Within r2SCAN meta-GGA, LiGdYbS3 in C2/m is found to have a (ρλ)_max (worst transport axis) of 413 ×10⁻¹⁶ Ω m².